First-principles data

[vdW-DF] MnFeZn₄ (space group #123), uniaxially strained by +0.8% along [100]: total magnetic moment per atom = 0.89 Bohr magnetons per atom
[r2SCAN] YCoF₆ (space group #148), same cell size and shape as InCoF₆: total magnetic moment per atom = 0.50 Bohr magnetons per atom
[r2SCAN] FeIr₃ (space group #123), (001) plane strained biaxially by +0.75%: total magnetic moment per atom = 0.00 Bohr magnetons per atom
[PBEsol] CdMnTe₂ (space group #25), same cell size and shape as CdZnTe₂: total magnetic moment per atom = 1.24 Bohr magnetons per atom
[r2SCAN] Co₈N (space group #225): total magnetic moment per atom = 1.51 Bohr magnetons per atom
[LDA] Ba₂RuAlO₆ (space group #225) (remark: not the ground state): total magnetic moment per atom = 0.22 Bohr magnetons per atom
[PBEsol] KDyTe2 (space group R-3m): total magnetic moment per atom = 1.23 Bohr magnetons per atom
[LAK] L21 MnPd₂In, (001) plane strained biaxially by -0.75%: total magnetic moment per atom = 1.09 Bohr magnetons per atom